First-principles data

Ba$_4$Mg (I4/mmm) by DFT-r2SCAN → V/N 57.8 A^3/atom